{"compound": "polar orthorhombic hafnium oxide", "space_group": "No. 29", "system": "N-H pair (N_{O}–H_{i}), charge -2, at a 4-fold site of O, C1 symmetry, local vibrational mode: the highest of 3", "method": "RPBE at r2SCAN's lattice", "ω_harm [1/cm]": 1533}
{"compound": "amorphous InGaZnO4", "system": "O atom (bonded to 2 In and 2 Zn; 3.93 Å from the defect) at an O vacancy (charge +2; the missing O was bonded to 2 Ga and 1 Zn; nearest metals Zn at 1.6 Å, Ga at 2.3 Å, Ga at 2.3 Å, Ga at 2.6 Å and Ga at 3.2 Å)", "method": "LAK on r2SCAN geometries", "remark": "such values missed their lab check; a learned potential made the glass", "C_Q (e²qQ/h) of ¹⁷O [MHz]": 3.20}
{"compound": "CF2 on H-terminated Si(111), all top-layer Si dangling bonds capped by H", "system": "coverage 0.87 × 10¹⁴ cm⁻², molecular state", "method": "RPA@PBEsol//r2SCAN+rVV10", "remark": "not checked against measurements; at best metastable, as a reacted form is lower in r2SCAN+rVV10", "ΔE_ads (negative means binding) [eV]": -0.02}
{"compound": "bare Ru(0001)", "system": "ordered monolayer of the phosphonic acid C4H11O3P (R-PO(OH)2 → RPO3H* + ½ H2, R = butyl), 4.54 molecules per nm², 2 per cell", "method": "rev-vdW-DF2", "count of tail torsion angles in the gauche state [per cell]": 0, "average number of bonds between adsorbate and surface, Nb [per molecule]": 3, "mean bonding distance between oxygen in the molecule and ruthenium in the surface [Å]": 2.23}
{"compound": "the reaction N2H4* → NH2NH* + H* on Mo(110)", "method": "rev-vdW-DF2", "remark": "not checked against measurements", "reaction energy relative to isolated adsorbed species, without coadsorbate interactions [eV]": -1.25}
{"compound": "Si3N4-covered Si(001)", "system": "N atom (bonded to 4 Si at 1.78 to 1.98 Å; 3.0 Å from the defect's centre; 1.8 Å into the amorphous Si3N4 from the interface) at an N vacancy (charge 0; spin moment 1 μB; 3.3 Å into the amorphous Si3N4 from the interface) in a stack", "method": "HSE06 ΔSCF", "remark": "atoms' shifts narrowly missed their lab check; one small model of the interface; the mean of any spin-split line", "ΔBE (N 1s, same atom, with defect minus without) [eV]": -0.12}
{"compound": "defect complex of an oxygen vacancy and an added hydrogen atom near the a-HfO2/a-InGaZnO4 heterointerface", "system": "5.7 Å from interface 1 on the amorphous HfO2 side", "method": "DFT-HSE06", "remark": "one site in one model; one charge is only metastable; the passivant doesn't stay bonded at the defect; includes a wider rearrangement of the stack; this method missed its lab check", "thermodynamic charge-state transition energy (+3/+2) measured from the valence band top of amorphous InGaZnO4 [eV]": 5.88, "thermodynamic charge-state transition energy (+3/+1) measured from the valence band top of amorphous InGaZnO4 [eV]": 3.56}
{"compound": "α-quartz SiO2", "space_group": "P3221", "system": "Cr on Si's site, charge -1, spin 3/2, about C2 symmetry, nucleus: Cr with 4 O at 1.83 to 1.85 Å, part of the defect and with the most spin", "method": "DD-PBE0 on HSE06 geometries", "remark": "not checked against measurements", "⁵³Cr quadrupolar coupling constant CQ [MHz]": 32.7}
{"compound": "gaseous OsF4", "system": "name: osmium tetrafluoride", "method": "ωB97X-D3(BJ)", "remark": "a ground state's spin is unsure", "distance between the central Os atom and a coordinating F atom [Å]": 1.864, "smallest angle subtended at osmium by two bonded fluorine atoms [degrees]": 90, "largest angle subtended at Os by two F atoms [degrees]": 180}
{"compound": "organosilicate glass (SiCOH) with CH3/Si = 2/3 (Si27C18O45H54 model)", "system": "one HCl molecule", "method": "r2SCAN+rVV10", "remark": "not checked against measurements; the glass is a bond-switching model", "solution energy at the most stable site (relative to the free gas, negative if bound, median of 5 cells) [eV]": -0.44, "dissolution energy at the most favorable site including zero-point energy (referenced to the free gas, negative for binding, median across 5 cells) [eV]": -0.39}
{"compound": "gas-phase dissociation guan → CH3CHNC(N(CH3)2)NCH(CH3)2 + CH3", "system": "parent molecule: the neutral radical of the N,N'-diisopropyl-2-dimethylamidoguanidinato ligand", "method": "r2SCAN-D4//ωB97X-D3(BJ)", "remark": "not checked against measurements", "BDE(0 K) [eV]": 0.88}
{"compound": "tungsten", "space_group": "No. 229", "system": "isolated [111] nanowire with a diameter of 0.94 nm, made, 12 atoms/cell, 300 K, I ∥ wire axis", "method": "PBEsol + non-self-consistent spin-orbit coupling on rescaled r2SCAN geometries", "remark": "not checked against measurements", "ballistic conductance Gb [G₀]": 10.7, "conductance per unit cross-section in the ballistic limit [×10¹⁵ S/m²]": 1.20, "bulk-normalized ballistic conductance per area": 1.38, "σ/σ_bulk (same constant τ)": 0.754}